First-principles data

Within rev-vdW-DF2, the band of the bend of CH bonded to two C and Hf (mixed with the C-C stretch of CH bonded to two C and Hf; the highest in wavenumber of 6 such; 2 modes per cell) at the reacting site after the step O-H* + O-Hf(C5H5)(NMe2)2* → (O)2Hf(C5H5)(NMe2)* + HNMe2 (earlier: HfCp(NMe2)3 binds at O-H and loses NMe2 as HNMe2) on amorphous SiO₂ surface model (OH coverage = 4.1 nm⁻²) (simulation cell of 1.5 nm²) (remark: not checked against measurements; one small patch, and a learned potential made the glass; the product may have lower forms) is found to have an IR band intensity per simulation cell (electric field along the surface normal) of 0.7 km/mol.

Within ωB97M-V//ωB97X-D3(BJ), the polar dissociation of an isolated SiFI molecule to SiF⁺ and I⁻ by electron impact (remark: not checked against measurements) is found to have a thermochemical threshold Eth(0 K) of 7.31 eV.

A missing aluminum atom in Al₃Zr [No. 221] was studied in RPBE + defect scattering theory (remark: not checked against measurements), where its dilute-limit defect resistivity per at.% equals 4.97 μΩ cm per at.%.

the *TaNBr₂ + *H → *TaNBr + *HBr step over N-terminated ε-phase TaN(101̄1) was studied in harmonic transition-state theory on optB88-vdW//rev-vdW-DF2 (remark: the same calculation in rev-vdW-DF2 missed its lab check on barriers; only an estimate, as no saddle converged), where its log10 of the forward rate constant in s⁻¹ at 200 °C, per site at unit coverages equals -14.5, its log10 of the forward rate constant in s⁻¹ at 300 °C, per site at unit coverages equals -9.5 and its log10 of the forward rate constant in s⁻¹ at 400 °C, per site at unit coverages equals -5.9.

adsorbed HF on the Si₀.₅Ge₀.₅(100)-2×1 surface with singly Cl-terminated dimers (one Cl per dimer atom) (0.82 intact molecules per nm²) was studied in r²SCAN+rVV10 (remark: one random arrangement of the alloy), where its shortest hydrogen bond donated by the adsorbate's F-H group, H···Cl distance equals 2.07 Å and its largest Δd(F-H) on adsorption equals 0.025 Å.

Within r2SCAN, the recoil ejection of Cl from the surface of β-Si3N4(0001) with 6.0 NH2 and 6.0 NH per nm², then modified (NH2 replaced by Cl: 0.7 per nm²) (kick along the outward normal to the Cl atom, which has 1 Cl-Si bond to the surface and lies 0.48 Å below the highest atom, 1.50 nm² cell at 0 K) (remark: not checked against measurements) is found to have an unrelaxed binding energy of Cl (cost of removal as a neutral atom, all atoms fixed) of 4.93 eV.

Within transition-state theory on rev-vdW-DF2//r²SCAN+rVV10, the reaction MoCl5 → MoCl4* + Cl* on bare NiAl(110) slab (lateral cell area 0.92 nm², under 10 Pa of gas) (remark: this method missed its lab check on sticking probabilities; a higher saddle may lie on the way; an upper limit; no saddle was found) is found to have a log10 of the net rate per site in s⁻¹ at 150 °C, ignoring competing reactions of 4.2, a log10 of the net rate per site in s⁻¹ at 250 °C, ignoring competing reactions of 4.1, a log10 of the net rate per site in s⁻¹ at 350 °C, ignoring competing reactions of 4.1 and a log10 of the net rate per site in s⁻¹ at 450 °C, ignoring competing reactions of 4.1.

Within rev-vdW-DF2, As_Si in tetragonal MoSi₂(110) (Mo/Si termination, site depth 4.5 Å) (remark: this method missed its lab check on pure metals) is found to have an As-on-Si defect formation energy E_f (chemical potentials: gas-phase AsH₃ − 3/2 H₂ for As, elemental solid for Si) of -0.07 eV.

Within harmonic transition-state theory on rev-vdW-DF2, OH* → H* + O* on O-precovered Rh(111) (7.9 O atoms/nm²) (A = 1.01 nm²) (remark: this method missed its lab check on clean surfaces' barriers; the layer rearranges into a higher form than its reference, and a lower one may exist; the search may have missed a lower arrangement of the layer) is found to have a 200 °C forward rate constant, log10(k/s⁻¹) of -0.4, a 300 °C forward rate constant, log10(k/s⁻¹) of 1.9, a 400 °C forward rate constant, log10(k/s⁻¹) of 3.6 and a lg(k_rev/s⁻¹) at 300 °C, site-normalised, unit coverages of 4.5.

Within ωB97M-V/SMD//B3LYP-D4, the transition state in the aqueous cleavage of the Ta-O bond of TaO(OH)2-OTaO(OH)2 (a cluster model of Ta2O5) by acid hydrolysis with H3O⁺ (3 further explicit waters, etchant at 1 mol/L, hydrolysis; at this point: Ta-O breaks) is found to have a Ta-O WBO (bond to leaving group) of 0.03, an IAO-derived charge of the tantalum center of 2.06 e and an IAO charge q(O) of the leaving atom of -0.83 e.

SiH₂I₂ adsorption on Si(100)-2×1 with a single Cl on each atom of every dimer (coverage 0.85 per nm², reacted: split into SiH2ClI (with Cl from the surface, unbound) and I (on Si), 1 I-Si bond opened) was studied in r²SCAN+rVV10 (remark: not checked against measurements; other products may be lower), where its reactive chemisorption energy, gas-phase reference (negative = exothermic) equals -0.47 eV.

Within harmonic transition-state theory on optB88-vdW//rev-vdW-DF2, dissociation of adsorbed CH₃CH₂CH₂CH into CH₃CH₂CH₂C* and H* on Si-terminated NbSi₂(101̄2) (remark: the same calculation in rev-vdW-DF2 missed its lab check on barriers) is found to have a 200 °C forward rate constant, log10(k/s⁻¹) of 8.3, a 300 °C forward rate constant, log10(k/s⁻¹) of 9.1, a 400 °C forward rate constant, log10(k/s⁻¹) of 9.7 and a lg(k_rev/s⁻¹) at 300 °C, site-normalised, unit coverages of 6.3.

Within ωB97X-D3(BJ), the post-reaction complex for the gas-phase silyl transfer WBr₅ + SiH₄ → W(SiH₃)Br₄ + HBr (S = 1/2) is found to have a W-Br internuclear distance for the bond broken in going from reactants to products of 3.91 Å, a Mayer bond order (MBO) of the W–Br bond cleaved during the reaction of 0.06, a H-Si internuclear distance for the bond broken in going from reactants to products of 3.03 Å, a Mayer bond order (MBO) of the H–Si bond cleaved during the reaction of 0.00, a d(W–Si) for the bond formed by the reaction of 2.39 Å and a Mayer bond order (MBO) of the W–Si bond created during the reaction of 1.05.

Within HSE06 on r²SCAN geometries, a Zn atom (bonded to 4 O; 3.62 Å from the defect) at interstitial H (charge -1; as H on metal; nearest metals In at 1.9 Å, In at 2.0 Å, Zn at 2.2 Å, Ga at 3.2 Å and Zn at 3.3 Å) in amorphous InGaZnO4 of low density (5.53 g/cm³) (remark: such values missed their lab check; a learned potential made the glass; usually not the lowest form at this charge) is found to have a ⁶⁷Zn quadrupole coupling constant (C_Q) of 29.1 MHz.

Within r²SCAN+rVV10, a free-standing (110) film of 8 cation layers cut from polar orthorhombic (Pca21) HfO2 (polar axis c, at -3% biaxial strain, bare) (remark: not checked against measurements; it may have no barrier to the lower form; only metastable; the k-mesh can miss a band edge) is found to have an electron affinity measured from the bulk EC to the mean of the two surface vacuum levels of 1.14 eV.

Within transition-state theory with Eckart tunneling on r²SCAN-D4//ωB97X-D3(BJ), the vapor-phase oxidative addition (OA) step RhCl(CO) + CH₃CH₂I → Rh(C₂H₅)ClI(CO) (remark: the same calculation in ωB97M-V missed its lab check on rates; needs a change of spin, so may be far slower; overstated, as the saddle lies below the reactants; may be far slower at low pressure; backside and radical paths weren't searched) is found to have a log10 of the high-pressure-limit rate constant (cm³ molecule⁻¹ s⁻¹) for the singlet pathway at 100 °C of -9.6, a log10 of the high-pressure-limit rate constant (cm³ molecule⁻¹ s⁻¹) for the singlet pathway at 200 °C of -9.6, a log10 of the high-pressure-limit rate constant (cm³ molecule⁻¹ s⁻¹) for the singlet pathway at 300 °C of -9.6 and a log10 of the high-pressure-limit rate constant (cm³ molecule⁻¹ s⁻¹) for the singlet pathway at 400 °C of -9.8.

Within PBEsol on r²SCAN geometries, shear displacement of 1/2[11̄0] across the (111) slip plane in Ge [No. 227] (shuffle plane, 2% in-plane biaxial tension) (remark: not checked against measurements) is found to have a γus (normal relaxation only) of 1251 mJ/m².

the gas-phase reaction AlH3 → AlH + H2 was studied in transition-state theory on CCSD(T)//PBE0-D3(BJ) with Lindemann falloff (remark: the same calculation in ωB97M-V missed its lab check on main-group rates), where its base-10 logarithm of the reaction rate constant in s⁻¹ at 300 °C in N₂ at 100 Pa equals -13.3.

P at the Ru(0001)/TiN(111) coincidence interface with Ti-terminated TiN (area per solute 1.01 nm², supercell with 16:13 surface cells, rotation angle 13.9°, in-plane strains in TiN of 0.3% and 0.3%) was studied in RPBE (remark: the same calculation in r2SCAN missed its lab check; an idealized interface, with no sites tried inside the TiN; the conductor would break within itself first), where its Δ(2γ_int) per solute atom in the Rice-Wang model, solute on the TiN fracture surface (negative = embrittling) equals -1.23 eV.

Zr2Ir [I4/mcm] (r2SCAN structure) was studied in r2SCAN (remark: the lattice has imaginary phonons at 295 K in one or more functionals), where its ballistic-limit conductance per cross-sectional area, current crossing the (001) plane equals 0.521 ×10¹⁵ S/m², its ballistic-limit conductance per cross-sectional area, current crossing the (100) plane equals 0.506 ×10¹⁵ S/m², its ballistic-limit conductance per cross-sectional area, current crossing the (110) plane equals 0.507 ×10¹⁵ S/m², its ballistic-limit conductance per cross-sectional area, current crossing the (101) plane equals 0.541 ×10¹⁵ S/m² and its ballistic-limit conductance per cross-sectional area, current crossing the (111) plane equals 0.536 ×10¹⁵ S/m².

Within B2GP-PLYP-D3(BJ)//ωB97X-D3(BJ), the gas-phase dissociative ionization e⁻ + TiF4(PMe3) → TiF4⁺ + PMe3 + 2 e⁻ (remark: not checked against measurements) is found to have a thermochemical threshold Eth(0 K) of 15.16 eV.

A C atom (bonded to 2 H, N and C; C-N 1.47 Å, C-C 1.56 Å) of gaseous bis(1-dimethylamino-2-methyl-2-propoxo)germanium (Ge(dmamp)2) (isolated molecule) was studied in HSE06 ΔSCF on r²SCAN+rVV10 geometries, where its C 1s binding energy (referenced to the vacuum level, calibrated to one measured line) equals 290.72 eV and its EB(C 1s) − EB(C 1s of C bonded to 4 H in gas-phase CH₄) equals -0.12 eV.

The initial uptake of bis(tert-butylimido)bis(dimethylamido)molybdenum after the inhibitor acetylacetone (enol) (100 Pa; a layer with a one-molecule gap in each cell wherever it stays) on bare Mo(110) surface relative to amorphous SiO₂ with 4.1 OH nm⁻² (P_prec = 10 Pa) was studied in transition-state theory on optB88-vdW//r²SCAN+rVV10 (no better than guessing on published processes) (remark: r2SCAN+rVV10 missed its lab check on sticking probabilities; first steps on ideal surfaces, not a film's selectivity; one patch of a glass that a learned potential made; the slab has a lower form; this approach missed its lab check on selectivity; uptake on Mo(110) may be too low; uptake on SiO2 may be too high), where its orders of magnitude by which uptake on Mo(110) is faster than on SiO₂ at 150 °C equals -19.4 and its orders of magnitude by which uptake on Mo(110) is faster than on SiO₂ at 250 °C equals -18.2.

A Zn atom (bonded to 4 O; 3.22 Å from the defect) at interstitial H (charge -1; as a hydroxyl; nearest metals Zn at 2.4 Å, Zn at 2.4 Å, Zn at 2.6 Å, Zn at 2.8 Å and Zn at 2.9 Å) in a-InZnO (In:Zn = 1:5) was studied in LAK on r²SCAN geometries (remark: such values missed their lab check; a learned potential made the glass; it may ionize in a larger cell; metals trap two of the electrons, and in HSE06 such forms are almost never as stable as charge +1; includes a lasting rearrangement of the glass), where its ⁶⁷Zn quadrupole coupling constant (C_Q) equals 28.6 MHz.